Compound  Symmetry  System  Functional  c33 [GPa]  c44 [GPa]  Poisson's ratio (Voigt–Reuss–Hill average)  Speed of sound (longitudinal, polycrystalline) [km s⁻¹]  Polycrystalline shear wave velocity [km s⁻¹]  Debye temperature from elastic constants [K]
BaMg2Cu3  P4/mmm  -  DFT-PBEsol  110.1  23.21  0.291  3.914  2.124  265.2
LaCoGe  I41md  -  DFT-PBEsol  144.9  19.97  0.377  4.308  1.917  236.5
LiIrPb2O6  R3  -  DFT-HSE06  78.58  45.26  0.246  3.789  2.198  314.1
Ba2AlAgO4  P4/mmm  -  DFT-PBEsol  167.5  26.67  0.315  4.984  2.591  347.3
Pt5PbP  P4/mmm  -  DFT-PBEsol  285.0  0.84  0.442  3.645  1.176  157.0
InAl2C  P63/mmc  -  DFT-PBEsol  231.3  26.87  0.264  6.048  3.426  463.1
La4MgIn3  R-3m  -  DFT-PBEsol  102.9  17.29  0.313  3.435  1.791  192.7
HfTiN  P4/nmm  -  BEEF-vdW  263.6  118.5  0.254  5.887  3.381  466.4
Mg2CoAl  P6_3/mmc  using the Mg2PtAl cell parameters  DFT-PBEsol  77.97  35.52  0.277  5.546  3.082  393.0
Mg2SiTe4  I-42m  -  optPBE-vdW  28.42  16.57  0.315  3.070  1.597  162.3
Ba6NiAu  P-31c  -  DFT-PBEsol  28.72  8.16  0.253  2.291  1.318  120.8
Pd4NiAgIn6  I4/mmm  -  DFT-r2SCAN  143.2  47.84  0.388  3.982  1.707  221.4